formula  symmetry  system  functional  remark  result
glaserite-type Mo2NaCs3O8  -  (11-20) surface plane, top layer 2 O, then Cs3NaMo2O4, from the bulk band edges  HSE06  -  E_vac − E_VBM 7.71 eV
CaSb2O4  C2/m  -  r2SCAN+rVV10  -  layer exfoliation energy 19.7 meV Å⁻²; energy cost per atom of exfoliating a layer 34 meV/atom; exfoliation energy for a more favorable stacking order 20.1 meV Å⁻²
La5RuSn2  Pbam  (010) surface, ending in La over Sn  r2SCAN  -  specific surface energy 0.86 J m⁻²
rhombohedral LaOF  R-3m  O vacancy (V_{O})  DD-RSH-CAM  further charges may be stable  charge-state transition level (+/2+) referenced to the VBM 4.67 eV; charge-state transition level (+/2+) under the CBM 2.87 eV; charge-state transition level (0/+) referenced to the VBM 5.68 eV; donor ionization energy (0/+) 1.86 eV
AlInN2  I-42d  N vacancy (V_{N}), in equilibrium with the phases into which the crystal would decompose  r2SCAN with HSE06 band edges  further charges may be stable  formation energy (charge +3, Fermi level at VBM) -0.54 eV; formation energy (charge +2, Fermi level at VBM) -0.13 eV; formation energy (charge +1, Fermi level at VBM) 0.46 eV; formation energy (charge 0, Fermi level at VBM) 2.97 eV
Zr6O2N  Pnnm  (011) surface, ending in Zr2O over Zr2N  r2SCAN  -  specific surface energy 1.73 J m⁻²
Ga2Te3  Cc  I on Te's site, site 4a at 0.13 0.42 0.36  r2SCAN+rVV10 with HSE06 band edges  -  full width at half maximum of the emission band at 300 K for hole capture at charge 0 0.34 eV
monoclinic HfO2  -  Si diffusing interstitially, q = +4  CCSD(T) embedded in RPA+  this method missed its lab check  migration energy within the (1 0 0) plane 2.62 eV
AlPdTm  Pnma  (100) surface plane, top layer Tm, then Al  r2SCAN  -  WF 2.98 eV
CuSrSb  P63/mmc  substitutional Sn on the Sb site (Sn_{Sb})  HSE06  -  acceptor ionization energy (-/0) 0.00 eV; charge-state transition level (-/0) under the CBM 0.40 eV
4H-SiC  P63mc  As on Si's site next to B on C's site  r2SCAN  -  charge-state transition level (0/+) referenced to the VBM -0.11 eV
Be12Nb  I4/mmm  (110) surface plane, top layer 2 Be, then 2 Be and 2 Be and, on the other side, top layer 2 Be, then 2 Be and NbBe2  r2SCAN  -  average surface energy of the two slab faces 2.56 J m⁻²; mean direction-averaged surface stress (tensile positive) 2.4 N/m
Nb2PS10  P21212  (010) surface, ending in S over 4 S  r2SCAN+rVV10  -  outward displacement of the outermost S atoms relative to the slab centre -0.11 Å
Mo5SiB2  I4/mcm  (101) surface, ending in half a plane of Mo over Si and, on the other side, ending in half a plane of Mo over B  r2SCAN  -  average surface energy of the two slab faces 3.17 J m⁻²; mean direction-averaged surface stress (tensile positive) 2.7 N/m
TiZrPb2O6  R3m  Pb vacancy (V_{Pb}), site 3a at 0 0 0  r2SCAN with HSE06 band edges  further charges may be stable  charge-state transition level (2-/2+) referenced to the VBM 0.44 eV; charge-state transition level (2-/2+) under the CBM 3.44 eV
Cd4TeSe2S  I-42m  (102) surface plane, top layer Cd4TeSe2S, then Cd4TeSe2S, from the bulk band edges  HSE06  -  electron affinity χ 4.58 eV
HgMg2Te3  Cc  (010) surface plane, top layer MgHgTe2, then Mg2Te2, from the bulk band edges  HSE06  -  E_vac − E_VBM 6.09 eV
IrVGe  F-43m  (100) surface plane, top layer a half layer of Ir, then VGe  r2SCAN  -  WF 4.31 eV
Sn0.5Ge0.5O2  P42/mnm  random solid solution  HSE06  -  calculated band gap 3.02 eV
bulk 2H-MoS2  P63/mmc  O diffusing interstitially, q = 0  HSE06  -  migration barrier within the (0 0 1) plane 1.86 eV
Zn3In2Se6  R3  Se on Zn's site  HSE06  further charges may be stable  charge-state transition level (+/2+) referenced to the VBM 0.09 eV; charge-state transition level (+/2+) under the CBM 1.79 eV; charge-state transition level (0/+) referenced to the VBM 0.38 eV; donor ionization energy (0/+) 1.51 eV; charge-state transition level (2-/0) referenced to the VBM 1.62 eV; charge-state transition level (2-/0) under the CBM 0.27 eV
Ti4GeSi7  P-1  neutral Si vacancy (V_{Si}), site 2i at 0.17 0.62 0.78, Si-rich  r2SCAN  -  formation energy before relaxation 1.15 eV; Δμ_tot 0.0 μB
Ga2InSr2  C2/m  (010) surface plane, top layer Ga2InSr2, then Ga2InSr2  r2SCAN  -  outward displacement of the outermost In atoms relative to the slab centre 0.07 Å; outward displacement of the outermost Sr atoms relative to the slab centre 0.06 Å
ZnCdSe2  I-42d  -  r2SCAN+rVV10  -  hull distance 4 meV/atom; E_coh per atom 2.88 eV per atom; mass density 5.53 g/cm3
GaMgF5  C2221  Mg interstitial (Mg_{i})  r2SCAN with HSE06 band edges  further charges may be stable  number of unpaired electrons per defect of charge +2 0.00; number of unpaired electrons per defect of charge +1 1
Cd7MgTe8  F-43m  substitutional Dy on the Cd site (Dy_{Cd}), site 4b at 0.5 0.5 0.5  r2SCAN+rVV10 with HSE06 band edges  4f levels left out  charge-state transition level (0/+) referenced to the VBM 1.74 eV; donor ionization energy (0/+) 0.02 eV
SrP2O6  P21/c  (011) surface plane, top layer O, then PO2, from the bulk band edges  r2SCAN  -  E_vac − E_VBM 8.25 eV
Si  -  interstitial O atom paired with an interstitial N atom (O_{i}–N_{i})  HSE06  -  metastable charge-state transition level (0/+) referenced to the VBM 1.10 eV; metastable donor ionization energy (0/+) 0.05 eV; metastable acceptor ionization energy (-/0) 1.02 eV; metastable charge-state transition level (-/0) under the CBM 0.12 eV
ThBa3Se5S2  Imm2  Se vacancy (V_{Se}), site 4d at 0 0.4 0.62, in the growth that favours it most  r2SCAN+rVV10 with HSE06 band edges  further charges may be stable  defect formation energy at mid-gap 0.64 eV
hexagonal Mg3BN3  -  substitutional Li on the Mg site (Li_{Mg}), site 4f at 1/3 2/3 0.12  r2SCAN with HSE06 band edges  further charges may be stable  ZPL position for electron capture by a center of charge 0 1.39 eV; Franck–Condon shift for electron capture at charge 0 0.53 eV; mean phonon energy Eph for capture of an electron by the 0 charge state 75 meV; HR factor S, lower limit (e⁻ capture, charge state 0) 7.1; classical barrier for nonradiative electron capture in the 0 charge state 0.35 eV; Eem (radiative e⁻ capture, initial charge 0) 0.86 eV
W3ZrFr2O12  C2  O vacancy (V_{O}), site 4c at 0.13 0.69 0.69  r2SCAN with HSE06 band edges  further charges may be stable  charge-state transition level (+/2+) referenced to the VBM 3.51 eV; charge-state transition level (+/2+) under the CBM 0.87 eV
AlSr3Sb3  Cmce  Sb on the Al site (Sb_{Al})  r2SCAN+rVV10 with HSE06 band edges  -  charge-state transition level (+/2+) referenced to the VBM 0.07 eV; charge-state transition level (+/2+) under the CBM 0.96 eV; charge-state transition level (0/+) referenced to the VBM 0.36 eV; donor ionization energy (0/+) 0.67 eV; acceptor ionization energy (-/0) 0.89 eV; charge-state transition level (-/0) under the CBM 0.13 eV